First-principles data

r2SCAN predicts that OsPt4 (space group I4/m) (remark: without LO-TO splitting) has a maximum zone-center phonon frequency (no LO-TO splitting) of 182 cm^-1.
r2SCAN gives YAuSn (space group P63mc) (remark: without LO-TO splitting) a maximum zone-center phonon frequency (no LO-TO splitting) of 182 cm^-1.
MACE-MPA-0 (machine-learned potential) predicts that rhombohedral K2BaSnI6 (space group R3) (remark: without LO-TO splitting) has a maximum zone-center phonon frequency (no LO-TO splitting) of 101 cm^-1.
PBEsol predicts that monoclinic WAs2 (space group C2/m) (+2.4% biaxial strain in the (010) plane, other dimensions held) (remark: without LO-TO splitting) has a maximum zone-center phonon frequency (no LO-TO splitting) of 262 cm^-1.